First-principles data

| crystal | space group | system | functional | remark | result |
|---|---|---|---|---|---|
| zinc-blende GaAs | F-43m | Si on As's site next to Sn on Ga's site, charge 0, C3v symmetry, local vibrational mode: the 2nd highest of 2, mainly a stretch of Sn-Si | r2SCAN | - | isotopic shift Δν in the harmonic approximation (³⁰Si relative to ²⁸Si at the Si atom of the defect) -10.3 1/cm |
| 2H-tungsten disulfide | P6₃/mmc | N_S–C_S complex, 2H polytype, at the measured lattice, charge -1, C3v symmetry, local vibrational mode: the highest of 4, 2-fold degenerate | r2SCAN | - | ¹²C→¹³C isotope shift of the harmonic frequency for the defect's C atom -28.5 1/cm |
| gallium nitride | - | Fᵢ–B_Ga complex, charge 0, C1 but nearly Cs symmetry, local vibrational mode: the 5th highest of 7, in a phonon gap | r2SCAN | its lab check passed, but had no case like this | isotopic shift Δν in the harmonic approximation (¹⁰B relative to ¹¹B at the B atom of the defect) 3.6 1/cm |